First-principles data

When an O atom (in C4H11O2Si; bonded to H and Si; accepting an H bond from O, donating an H bond to O) of the adsorbed product of the step O-Si(nPr)(OMe)2* + H2O → O-Si(nPr)(OH)(OMe)* + MeOH (earlier: Si(nPr)(OMe)3 binds at O-H and loses OMe as MeOH) on hydroxylated α-cristobalite SiO₂(101) (single silanols, 4.9 OH/nm²) (θ = 0.61 nm⁻²) is calculated with PBEsol ΔSCF on r2SCAN+rVV10 geometries (remark: its lab check passed, but had no case like this; the product may have lower forms), the O 1s binding energy (referenced to the vacuum level of the adsorbate-free surface, calibrated to one measured line) is 538.31 eV and the O 1s core-level shift with respect to the substrate line is 0.37 eV. We ran r2SCAN on Ag at the Ta-terminated Cu(111)/B1-TaN(111) coincidence interface (solute on the most open Cu site, one per 0.72 nm², 13:9 cell match, 13.9° rotation, TaN strain -2.3% and -2.3%) (remark: not checked against measurements; an idealized interface, with no sites tried inside the TaN; the partner has distorted) and found that its energy change on moving the solute from a substitutional site in bulk Cu to the segregation site is 0.08 eV. When a Zn atom (bonded to 4 O; to 5 O without the defect; 2.67 Å from the defect) at an O vacancy (charge +2; the missing O was bonded to 2 In and 1 Zn; nearest metals In at 2.1 Å, In at 2.4 Å, Zn at 2.7 Å, Ga at 3.1 Å and Zn at 3.4 Å) in amorphous 2:1:2 indium-gallium-zinc oxide is calculated with r2SCAN (remark: such values missed their lab check; a learned potential made the glass), the ⁶⁷Zn C_Q is 12.8 MHz and the EFG asymmetry parameter η is 0.62. When C₂H₄ adspecies on the Si termination of C54 TiSi₂(111) is calculated with rev-vdW-DF2, the change in zero-point vibrational energy (ZPVE) upon adsorption is 0.04 eV, the q_Bader(ads) is -1.12 e, the ΔΦ upon adsorption (1 adsorbate per 1.36 nm²) is -0.39 eV and the ω_max of the adsorbate (harmonic) is 3002 cm-1.